{"compound": "PbBrI", "space_group": "R-3m", "system": "neutral interstitial Pb (Pb_i), 24 atoms per supercell, pure elements as reference", "method": "r²SCAN+D3(BJ)", "energy of formation [eV]": 1.70}
{"compound": "Hf2IrPd", "system": "(001) film, about 9 Å thick (on the ordered crystal's own axes)", "method": "HISS", "electronic DOS in a window of about ±0.2 eV centered on the Fermi energy [states/eV per atom]": 0.523}
{"compound": "Y6PSe3S2", "space_group": "C2/m", "system": "(010) facet, 11.8 Å thick", "method": "r2SCAN meta-GGA", "E_vac − EF [eV]": 2.46}
{"compound": "BaMo2F8", "space_group": "Immm", "system": "(010) facet, 8.3 Å thick", "method": "PBEsol+DMFT", "remark": "not the ground state", "largest paramagnetic-state d-shell local moment at long times [μ_B]": 2.879, "maximum equal-time d-shell moment [μ_B]": 2.971}